Simulation summary

beta-trisilicon tetranitride, Mg-vacancy pair (Mg_Si–Va_N), charge 0, spin 1/2, on the N site with 3 Si at a mean 1.73 Å, about Cs symmetry, nucleus: N with 3 Si at 1.69 to 1.75 Å, 1.69 Å from the atom with the most spin
functional: HSE06
remark: this charge is never the stable one
smallest-magnitude principal value of the ¹⁴N hyperfine tensor: 14.7 MHz
principal component of A(¹⁴N) with the second-largest magnitude: 14.9 MHz
¹⁴N hyperfine A-tensor eigenvalue with the largest absolute value: 24.7 MHz
core-polarization correction to the ¹⁴N Fermi-contact hyperfine coupling: -2.95 MHz

AlN (aluminium nitride), C interstitial, charge +3, spin 1/2, about C3v symmetry, nucleus: N with 4 Al at 1.85 to 1.92 Å, 4.54 Å from the atom with the most spin, mean of 3 alike
functional: HSE06
remark: this charge is never the stable one; a lower, rearranged state exists
smallest-magnitude principal value of the ¹⁴N hyperfine tensor: 1.76 MHz
principal component of A(¹⁴N) with the second-largest magnitude: 1.77 MHz
¹⁴N hyperfine A-tensor eigenvalue with the largest absolute value: 3.05 MHz
core-polarization correction to the ¹⁴N Fermi-contact hyperfine coupling: -0.35 MHz

GaN (gallium mononitride), Fe-vacancy pair (Fe_Ga–Va_N), charge 0, spin 2, about Cs symmetry, nucleus: N with 3 Ga at 1.92 to 1.95 Å and 1 Fe at 1.99 Å, 1.99 Å from the atom with the most spin
functional: HSE06
smallest-magnitude principal value of the ¹⁴N hyperfine tensor: 2.18 MHz
principal component of A(¹⁴N) with the second-largest magnitude: 2.31 MHz
¹⁴N hyperfine A-tensor eigenvalue with the largest absolute value: 3.60 MHz
core-polarization correction to the ¹⁴N Fermi-contact hyperfine coupling: -0.75 MHz

orthorhombic Si₂N₂O (disilicon dinitride oxide) (Cmc2₁, no. 36), Al-H pair (Al_Si–Hᵢ), charge -1, spin 1/2, about C1 symmetry, nucleus: N with 3 Si at 1.71 to 1.74 Å, 2.55 Å from the atom with the most spin
functional: HSE06
remark: this charge is never the stable one
smallest-magnitude principal value of the ¹⁴N hyperfine tensor: 4.25 MHz
principal component of A(¹⁴N) with the second-largest magnitude: 4.26 MHz
¹⁴N hyperfine A-tensor eigenvalue with the largest absolute value: 10.0 MHz
core-polarization correction to the ¹⁴N Fermi-contact hyperfine coupling: -1.65 MHz

h-boron nitride, N-site C, at the measured lattice, charge 0, spin 1/2, about D3h symmetry, nucleus: N with 3 B at 1.44 to 1.45 Å, 2.54 Å from the atom with the most spin, mean of 6 alike
functional: HSE06
smallest-magnitude principal value of the ¹⁴N hyperfine tensor: -0.39 MHz
principal component of A(¹⁴N) with the second-largest magnitude: -0.96 MHz
¹⁴N hyperfine A-tensor eigenvalue with the largest absolute value: 2.95 MHz
core-polarization correction to the ¹⁴N Fermi-contact hyperfine coupling: -1.25 MHz